Calculated properties

PBE0-D3(BJ)/SMD//B3LYP-D4 run on aqueous oxidation of the Si-H bond in SiH3-H by H2O2 with HCl, +3 explicit H2O, [preassociated etchant] = 1 M, one-step oxidation (remark: this method missed its lab check; another saddle is lower in this method) finished: ΔG‡(25 °C, largest rise from reactants or any earlier minimum) = 134.9 kJ/mol, log10 of the per-bond transition state theory rate in s⁻¹ at 25 °C with 1 M preformed etchant complex = -10.8
DD-PBE0 on HSE06 geometries run on monoclinic HfO2, Si(Hf)-Ti(Hf), q = +1, S = 1/2, approximately C1 symmetry (remark: a lower, rearranged state exists) finished: spin population summed over all Hf atoms = -0.02 electrons, spin population summed over all O atoms = 1.03 electrons, spin population summed over all Si atoms = -0.01 electrons, spin population summed over all Ti atoms = 0.00 electrons
HISS run on zinc-blende GaP, point defect Rh(Ga), μ_tot(q = -1) = 3 μB, μ_tot(q = -2) = 2 μB (remark: such values missed their lab check) finished: vertical optical emission energy, conduction band to defect, charge -1 before capture = 0.29 eV, vertical optical transition energy for electron ionization at q = -2 = 0.68 eV, vertical emission energy for radiative hole capture at charge state -2 = 1.86 eV, E_abs for hole photoemission to the valence band from q = -1 (vertical) = 2.25 eV
PBEsol ΔSCF on r2SCAN+rVV10 geometries run on a-InGaZnO4 with OH coverage of 6.9 nm⁻², N atom (in C8H18N2W; bonded to C and W, and to Ga of the surface) of the adsorbed product of the step O-H* + O-W(NtBu)2(NMe2)* → (O)2W(NtBu)2* + HNMe2 (earlier: W(NtBu)2(NMe2)2 binds at O-H and loses NMe2 as HNMe2), surface concentration Γ = 0.86 nm⁻² (remark: not checked against measurements; one small patch, and a learned potential made the glass; the surface is metastable, as it has a lower form; the product may have lower forms) finished: core-level N 1s binding-energy shift (relative to N bonded to C and W in gaseous W(NtBu)2(NMe2)2) = 0.25 eV